Simulation summary

Crystal & System & Theory & Remark & Segregation energy averaged over the antisite atoms (from a substitutional site in bulk TiSi$_2$, negative = favourable) [eV] \\
\hline
Si substituting for Ti at the asymmetric 82° grain boundary (-1 3 -2)/(-1 0 1) in C54 TiSi2 & lowest arrangement found, 2.48 antisite atoms per nm², with a the shortest axis and c the longest & r²SCAN & not checked against measurements & -2.30 \\